Calculated properties

[the study of adsorption in HSE06+D4 (starting from r2SCAN's structures)] W3Ge (space group P4/nmm), (0 0 1) face: adsorption energy of hydrogen from HSE06 with the D4 dispersion correction = -0.13 eV
[the study of adsorption in HSE06+D4 (starting from r2SCAN's structures)] NiCuAl3 (space group P-3m1), (10-12) face: adsorption energy of hydrogen from HSE06 with the D4 dispersion correction = -0.28 eV
[the study of adsorption in HSE06+D4 (starting from r2SCAN's structures)] mullite-type Bi2Al4O9, (0 0 1) face: adsorption energy of hydrogen from HSE06 with the D4 dispersion correction = 0.27 eV
[the study of adsorption in HSE06+D4 (starting from r2SCAN+rVV10's structures)] VMnSn2Sb2 (space group F222), (0 1 0) face: adsorption energy of hydrogen from HSE06 with the D4 dispersion correction = -0.08 eV
[the study of adsorption in HSE06+D4 (starting from r2SCAN's structures)] chalcopyrite TlCuS2, (1 0 2) face: adsorption energy of hydrogen from HSE06 with the D4 dispersion correction = -0.37 eV
[the study of adsorption in HSE06+D4 (starting from r2SCAN's structures)] Pd4Pb (space group R-3m), (0001) face (remark: on one of two sides that nearly tie): adsorption energy of hydrogen from HSE06 with the D4 dispersion correction = -1.01 eV, HSE06-D4 adsorption energy of H relative to that of S = 0.22 eV
[the study of adsorption in HSE06+D4 (starting from r2SCAN's structures)] MnIn2I4 (space group I-42m), (0 0 1) face: adsorption energy of hydrogen from HSE06 with the D4 dispersion correction = 1.33 eV
[the study of adsorption in HSE06+D4 (starting from r2SCAN's structures)] ordered W0.75Mo0.25 (space group Fm-3m), (1 1 0) face: adsorption energy of hydrogen from HSE06 with the D4 dispersion correction = -0.96 eV
[the study of adsorption in HSE06+D4 (starting from r2SCAN's structures)] LaPd2Ga3 (space group P6/mmm), (10-10) surface: adsorption energy of hydrogen from HSE06 with the D4 dispersion correction = -0.54 eV, HSE06-D4 adsorption energy of CO = -0.94 eV, HSE06+D4 adsorption energy difference ΔE_H* − ΔE_CO* = 0.39 eV
[the study of adsorption in HSE06+D4 (starting from r2SCAN's structures)] LiAgGa2O4 (space group Pc), (0 1 0) face, slab: large (remark: at this coverage): adsorption energy of hydrogen from HSE06 with the D4 dispersion correction = -0.35 eV
[the study of adsorption in HSE06+D4 (starting from r2SCAN's structures)] NbV7F16 (space group Immm), (1 0 0) face, slab: large: adsorption energy of hydrogen from HSE06 with the D4 dispersion correction = -0.37 eV
[the study of adsorption in HSE06+D4 (starting from r2SCAN+rVV10's structures)] InP3 (space group R-3m), (0001) surface: adsorption energy of hydrogen from HSE06 with the D4 dispersion correction = -0.07 eV, HSE06-D4 adsorption energy of CH3 = 0.16 eV, HSE06+D4 adsorption energy difference ΔE_H* − ΔE_CH3* = -0.23 eV
[the study of adsorption in HSE06+D4 (starting from r2SCAN's structures)] rock salt ScP (space group Fm-3m), (1 0 0) face, slab: large: adsorption energy of hydrogen from HSE06 with the D4 dispersion correction = 0.30 eV, HSE06-D4 adsorption energy of CO = -0.67 eV, HSE06+D4 adsorption energy difference ΔE_H* − ΔE_CO* = 0.98 eV
[the study of adsorption in HSE06+D4 (starting from r2SCAN's structures)] ZnGeO3 (space group P3112), (0001) face (remark: at this coverage): adsorption energy of hydrogen from HSE06 with the D4 dispersion correction = 1.27 eV
[the study of adsorption in HSE06+D4 (starting from r2SCAN's structures)] TmPt9Sb2 (space group P-3m1), (0001) face: adsorption energy of hydrogen from HSE06 with the D4 dispersion correction = -0.75 eV, adsorption energy of sulfur from HSE06 with the D4 dispersion correction = -1.48 eV, HSE06-D4 adsorption energy of H relative to that of S = 0.74 eV
[the study of adsorption in HSE06+D4 (starting from r2SCAN's structures)] Ni3In2Ge (space group P6/mmm), (0001) surface: adsorption energy of hydrogen from HSE06 with the D4 dispersion correction = -0.84 eV, adsorption energy of sulfur from HSE06 with the D4 dispersion correction = -1.68 eV, HSE06-D4 adsorption energy of H relative to that of S = 0.83 eV
[the study of adsorption in HSE06+D4 (starting from r2SCAN's structures)] VO(AsO4) (space group P4/n), (0 0 1) face, slab: large: adsorption energy of hydrogen from HSE06 with the D4 dispersion correction = -0.75 eV
[the study of adsorption in HSE06+D4 (starting from r2SCAN's structures)] NaZr2TaC2S2 (space group R-3m), (0001) surface: adsorption energy of hydrogen from HSE06 with the D4 dispersion correction = 0.43 eV
[the study of adsorption in HSE06+D4 (starting from r2SCAN's structures)] Cu2AuZn3 (space group Immm), (1 3 2) face: adsorption energy of hydrogen from HSE06 with the D4 dispersion correction = -0.23 eV, HSE06-D4 adsorption energy of CO = -0.58 eV, HSE06+D4 adsorption energy difference ΔE_H* − ΔE_CO* = 0.35 eV
[the study of adsorption in HSE06+D4 (starting from r2SCAN's structures)] Mo2N (space group I41/amd), (0 0 1) face: adsorption energy of hydrogen from HSE06 with the D4 dispersion correction = -0.52 eV
[the study of adsorption in HSE06+D4 (starting from r2SCAN's structures)] CoNi2Si6 (space group P-3m1), (0001) surface: adsorption energy of hydrogen from HSE06 with the D4 dispersion correction = 0.00 eV, adsorption energy of sulfur from HSE06 with the D4 dispersion correction = -0.91 eV, HSE06-D4 adsorption energy of H relative to that of S = 0.91 eV
[the study of adsorption in HSE06+D4 (starting from r2SCAN's structures)] Sc3Pt7Si4 (space group C2/m), (1 1 2) face: adsorption energy of hydrogen from HSE06 with the D4 dispersion correction = -0.59 eV, adsorption energy of sulfur from HSE06 with the D4 dispersion correction = -1.93 eV, HSE06-D4 adsorption energy of H relative to that of S = 1.34 eV
[the study of adsorption in HSE06+D4 (starting from r2SCAN+rVV10's structures)] CoSbAs (space group P21/c), (100) surface: adsorption energy of hydrogen from HSE06 with the D4 dispersion correction = -0.28 eV
[the study of adsorption in HSE06+D4 (starting from r2SCAN's structures)] PdCu47Ge6 (space group P1), (0 0 1) face (remark: on one of two sides that nearly tie): adsorption energy of hydrogen from HSE06 with the D4 dispersion correction = -0.41 eV, HSE06+D4 adsorption energy difference ΔE_H* − ΔE_CO* = 0.70 eV
[the study of adsorption in HSE06+D4 (starting from r2SCAN's structures)] Mn13Ge2I24 (space group P-31c), (0001) face, slab: large: adsorption energy of hydrogen from HSE06 with the D4 dispersion correction = -0.36 eV
[the study of adsorption in HSE06+D4 (starting from r2SCAN's structures)] Sr2Bi3O6 (space group Imm2), (0 1 0) face, slab: large: adsorption energy of hydrogen from HSE06 with the D4 dispersion correction = -0.64 eV
[the study of adsorption in HSE06+D4 (starting from r2SCAN's structures)] W3Al2Si4 (space group C2), (0 0 1) face: adsorption energy of hydrogen from HSE06 with the D4 dispersion correction = -0.76 eV, adsorption energy of nitrogen from HSE06 with the D4 dispersion correction = -1.56 eV, HSE06-D4 adsorption energy of H relative to that of N = 0.80 eV
[the study of adsorption in HSE06+D4 (starting from r2SCAN's structures)] rhombohedral MoS2, (11-20) face: adsorption energy of hydrogen from HSE06 with the D4 dispersion correction = -0.78 eV
[the study of adsorption in HSE06+D4 (starting from r2SCAN's structures)] LiNi3Al2 (space group P-3m1), (01-12) surface: adsorption energy of hydrogen from HSE06 with the D4 dispersion correction = -0.97 eV, adsorption energy of nitrogen from HSE06 with the D4 dispersion correction = -0.72 eV, HSE06-D4 adsorption energy of H relative to that of N = -0.24 eV
[the study of adsorption in HSE06+D4 (starting from r2SCAN's structures)] shandite-type Ni3Sn2S2 (space group R-3m), (0001) face: adsorption energy of hydrogen from HSE06 with the D4 dispersion correction = 0.02 eV, HSE06-D4 adsorption energy of CO = -0.79 eV, HSE06+D4 adsorption energy difference ΔE_H* − ΔE_CO* = 0.80 eV
[the study of adsorption in HSE06+D4 (starting from r2SCAN+rVV10's structures)] La3AlBr3 (space group Pm-3m), (1 0 0) face: adsorption energy of hydrogen from HSE06 with the D4 dispersion correction = -0.46 eV
[the study of adsorption in HSE06+D4 (starting from r2SCAN's structures)] Nb4CN2 (space group I4/mmm), (100) surface: adsorption energy of hydrogen from HSE06 with the D4 dispersion correction = -0.85 eV, adsorption energy of nitrogen from HSE06 with the D4 dispersion correction = -2.43 eV, HSE06-D4 adsorption energy of H relative to that of N = 1.58 eV